Task: estimate the r2SCAN0 result for In₆TaVO₈ [Pmm2, No. 25].
Answer: theoretical band gap Eg 2.57 eV

Task: estimate the DFT-HSE06 result for the (100) In₄S₃Se₃ surface [C2, No. 5] (4.9 Å thick film).
Answer: theoretical band gap Eg 1.49 eV

When MgTe (phase not stated) is measured, the band gap is 3.49 eV.
Task: estimate the DFT-HSE06 result for MgTe [Fm-3m].
Answer: theoretical band gap Eg 1.04 eV

Task: estimate the HSE12 result for the (010) YIr₂B₂ surface [Fddd, No. 70] (4.6 Å thick film).
Answer: theoretical band gap Eg 0.00 eV